[DFT-HSE06] K4IBrCl2F4 (Amm2), (001)-plane biaxial strain: -4.5%, cell clamped out of plane: theoretical lowest direct band-gap energy E_dir = 3.242 eV
[DFT-HSE06] NaAg2InCl6 (R3): theoretical lowest direct band-gap energy E_dir = 3.409 eV
[DFT-PBEsol] monoclinic CaGe2O5, ε_biax = +2% in the (001) plane: E_strain = 6.746 meV atom⁻¹, average in-plane normal stress (+ tensile, − compressive) = 4.582 GPa
[DFT-PBEsol] Ta2Nb2CN (P-3m1): ab-plane ρ × λ = 12.20 10⁻¹⁶ Ω m², bulk resistivity × MFP, c direction = 10.43 10⁻¹⁶ Ω m², νH = 0.289, polycrystalline longitudinal sound velocity = 6.071 km s⁻¹, polycrystalline shear wave velocity = 3.305 km s⁻¹, θD from the mean sound velocity = 460.8 K
[PET-MAD-S 1.6 (machine-learned potential)] HgZn2SSe2 (P3m1): E_f = -0.66 eV/atom
[DFT-r2SCAN] LuCuSnS3 (P21/m): me* = 0.51 m0
[PET-OMAD-S (machine-learned potential)] VAl5 (P6322): average volume per atom = 15.0 Å^3/atom
[DFT-HSE06] ScTi2PdN (I4/mcm): density of states within about 0.2 eV of the Fermi energy = 0.272 states/eV per atom